Computed values

We ran PET-MAD-S 1.6 (machine-learned potential) on YPdAuZn5 [C2/m] (remark: doubtful: the cell and its end members may not have kept one structure) and found that its ΔH_mix relative to YAu₂Zn₅ (Immm) and YPd₂Zn₅ (Immm) is 3.780 meV per atom.
We ran r2SCAN+SOC on V4WRu [Cmmm] and found that its formation energy is -0.25 eV per atom.
When neutral interstitial O in In₅SnY₂ [Pbam, no. 55] (calculated in a cell of 32 atoms) is calculated with r2SCAN, the electronic density of states near the Fermi level (within about 0.4 eV) is 0.408 states/eV per atom.
When the (112̄0) facet of Ca₂SrTe₃ [P3̄m1, no. 164] (d_slab = 13.6 Å) is calculated with HSE12s+SOC, the calculated E_gap is 2.15 eV.
When neutral interstitial F in BeCdSe₂ [P4̄m2, no. 115] (32-atom cell, μi = μi(pure element)) is calculated with PBEsol, the formation energy E_f is -1.98 eV.
We ran r2SCAN+rVV10 on the (110) surface of half-Heusler ZrNiGe [F-43m] (8.2 Å film) and found that its specific surface energy is 2.50 J/m2.
We ran HSE06 on Ca4YSe5 [I4/mmm] and found that its electronic density of states near the Fermi level (within about 0.2 eV) is 0.145 states/eV per atom.
We ran r2SCANh on K₃Nb₂O₉Ta [Pm, no. 6] and found that its calculated largest Eg near the Fermi energy is 3.198 eV and its calculated occupied-unoccupied gap is 3.198 eV.